{"formula": "the reaction NH2* → NH* + H* on Mo(110) precovered with 7.1 NH per nm²", "case": "1.12 nm² cell", "xc": "harmonic transition-state theory on RPBE//rev-vdW-DF2", "remark": "the layer rearranges into a higher form than its reference, and a lower one may exist; the layer has a lower arrangement that the search missed; the barrier may be too high, as the path starts above the reactants' lowest state; the layer rearranges into a lower form than its reference; the search may have missed a lower arrangement of the layer", "log10 of the reverse rate constant in s⁻¹ at 300 °C, per site at unit coverages": 3.7}
{"formula": "the reaction TiBr4* + SiCl3* → TiBr3* + SiBrCl3* on Si-terminated C49-TiSi2(021) (axes a < c < b)", "xc": "harmonic transition-state theory on RPBE//rev-vdW-DF2", "remark": "the surface itself rearranges; the path may rise further; only an estimate, as no saddle converged; further bonds break past the saddle", "log10 of the reverse rate constant in s⁻¹ at 300 °C, per site at unit coverages": 13.1}
{"formula": "the reaction CH3N* → CH3* + N* on Si-terminated tetragonal MoSi2(112)", "xc": "harmonic transition-state theory on r²SCAN+rVV10//rev-vdW-DF2", "remark": "the same calculation in rev-vdW-DF2 missed its lab check on barriers; the surface itself rearranges", "log10 of the reverse rate constant in s⁻¹ at 300 °C, per site at unit coverages": -12.5}
{"formula": "the reaction SiH2CH3* → CH3* + SiH2* on Ru(0001)", "xc": "harmonic transition-state theory on rev-vdW-DF2", "remark": "this method missed its lab check on barriers; the barrier may be far too high, as the path may not begin at the reactant's lowest pose", "log10 of the reverse rate constant in s⁻¹ at 300 °C, per site at unit coverages": 6.4}
{"formula": "the reaction N2H4* + F* → NH2NH* + HF* on Mo/N-terminated β-Mo2N(001)", "xc": "harmonic transition-state theory on optB88-vdW//rev-vdW-DF2", "remark": "the same calculation in rev-vdW-DF2 missed its lab check on barriers", "log10 of the reverse rate constant in s⁻¹ at 300 °C, per site at unit coverages": 10.0}